Simulation summary

[r²SCAN] Si (Fd-3m), Ag_i at the Lomer dislocation, Burgers vector 1/2⟨110⟩, line along ⟨110⟩, glide plane (001), core structure: 5/7 ring, one defect per 15.4 Å of line (remark: the crystal between the cell's cores is strongly sheared): d_NN(Ag) at the dislocation core, q = +1 = 2.53 Å, Löwdin charge on Ag at the dislocation core in charge state +1 = 0.74 e, distance of the lowest-energy site from the dislocation core centre, charge state +1 = 0.8 Å, ΔV/V (Voronoi) of its most favorable site in the clean core (q = +1) = 8.6 %
[r²SCAN] interstitial Ag atom in amorphous hydrogenated silicon carbonitride, a-SiCN:H, containing 39 at.% H, defect charge -1, energetically preferred site of each cell, arithmetic mean over cells (remark: this method missed its lab check; the glass is a bond-switching model): d_NN of Ag = 1.75 Å
[r²SCAN] added silver atom in borosilicate glass with B:Si = 4:15, defect charge +1, energetically preferred site of each cell, arithmetic mean over cells (remark: this method missed its lab check; the glass is a bond-switching model): d_NN of Ag = 2.45 Å